Computed values

Task: estimate the PBEsol result for the band of the Si-O stretch of OH bonded to Si and Zr (one mode per cell) at the reacting site after the step O-SiMe3* + ZrCl4 → O-ZrCl3* + SiMe3Cl (earlier: SiMe3(NMe2) binds at O-H and loses NMe2 as HNMe2) on α-cristobalite SiO₂(101) surface with 4.9 single silanol groups per nm² (simulation cell of 1.6 nm²) (remark: such values missed their lab check in r2SCAN+rVV10; the product may have lower forms; less sure, as it couples to atoms that were held).
Answer: harmonic vibrational frequency 813 1/cm